DFT results

formula	symmetry	theory	remark	result
Al2CaSe4	I-42m	TASK	-	direction-averaged hole mass mh (harmonic mean) 1.242 m0
AlGa3P3Sb	R3m	DFT-PBEsol	-	direction-averaged hole mass mh (harmonic mean) 0.178 m0; GH 43.71 GPa; modulus of elasticity (Hill average) 109.6 GPa; single-crystal elastic constant C11 140.6 GPa; single-crystal elastic constant C12 46.50 GPa; single-crystal elastic constant C13 36.67 GPa
RhAl3S6	R-3	DFT-r2SCAN	-	direction-averaged hole mass mh (harmonic mean) 2.374 m0
Zn2La2AsSbO2	P4mm	DFT-r2SCAN	-	direction-averaged hole mass mh (harmonic mean) 0.310 m0
Hf5Ti2C7	R3m	DFT-r2SCAN	doubtful	direction-averaged hole mass mh (harmonic mean) 1.504 m0
Sr2CaMoO6	C2/m	revTPSS	doubtful	direction-averaged hole mass mh (harmonic mean) 3.229 m0
Li6SbO5I	F-43m	DFT (LDA)	-	direction-averaged hole mass mh (harmonic mean) 2.146 m0
SrZrP2O8	P-3m1	DFT-PBEsol	-	direction-averaged hole mass mh (harmonic mean) 2.198 m0; GH 43.19 GPa; modulus of elasticity (Hill average) 108.7 GPa; single-crystal elastic constant C11 172.6 GPa; single-crystal elastic constant C12 81.37 GPa
RbAlBrCl5	P1	r2SCAN+D3(BJ)-ATM	doubtful	direction-averaged hole mass mh (harmonic mean) 6.900 m0
BiSbIn2O6	Pmn21	DFT (LDA)	-	direction-averaged hole mass mh (harmonic mean) 2.545 m0; excess enthalpy over a mechanical mixture of Pnma BiInO3 and Pnma SbInO3 5.247 meV per atom
Rb2PbBrI3	Immm	DFT-PBEsol	-	direction-averaged hole mass mh (harmonic mean) 0.251 m0; maximum zone-centre vibrational frequency of the computational cell 115.1 1/cm
YTeBr	P4/nmm	MS2	doubtful	direction-averaged hole mass mh (harmonic mean) 0.416 m0
aluminum monoxycarbide (Al2CO)	P-4m2	DFT-PBEsol	-	direction-averaged hole mass mh (harmonic mean) 0.693 m0; GH 92.03 GPa; modulus of elasticity (Hill average) 230.7 GPa; single-crystal elastic constant C11 326.3 GPa; single-crystal elastic constant C12 79.60 GPa
TlInBr3	R3	DFT-PBEsol	-	direction-averaged hole mass mh (harmonic mean) 0.910 m0; GH 4.33 GPa; modulus of elasticity (Hill average) 11.97 GPa; single-crystal elastic constant C11 25.46 GPa; single-crystal elastic constant C12 18.33 GPa; single-crystal elastic constant C13 14.90 GPa
ScCdCuS3	Cm	DFT (LDA)	doubtful	direction-averaged hole mass mh (harmonic mean) 1.275 m0
Pd2TiO6	P-31m	DFT-PBEsol	doubtful	direction-averaged hole mass mh (harmonic mean) 1.133 m0
Ge2BO3Br	P321	DFT-PBEsol	-	direction-averaged hole mass mh (harmonic mean) 1.169 m0; GH 21.05 GPa; modulus of elasticity (Hill average) 54.72 GPa; single-crystal elastic constant C11 106.2 GPa; single-crystal elastic constant C12 60.28 GPa
Rb2K2BeP2	R3m	TASK	-	direction-averaged hole mass mh (harmonic mean) 3.037 m0
Al3NP2	Imm2	DFT-PBEsol	doubtful: the gap is so narrow that the bands may be inverted	direction-averaged hole mass mh (harmonic mean) 0.497 m0
Sc2ZnGeO6	R-3	DFT (LDA)	doubtful	direction-averaged hole mass mh (harmonic mean) 3.562 m0
TlPS2Se2	P1	N12	doubtful	direction-averaged hole mass mh (harmonic mean) 0.726 m0
Cd7HgSe8	P3m1	DFT-r2SCAN	-	direction-averaged hole mass mh (harmonic mean) 0.262 m0
HgCdBeS3	Cm	DFT-PBEsol	-	direction-averaged hole mass mh (harmonic mean) 0.337 m0; GH 25.62 GPa; modulus of elasticity (Hill average) 68.43 GPa; Poisson's ratio (Voigt–Reuss–Hill average) 0.336; aggregate compressional wave velocity VP 4.306 km s⁻¹
Cd3Mg2STe4	R3m	rev-vdW-DF2	-	direction-averaged hole mass mh (harmonic mean) 0.214 m0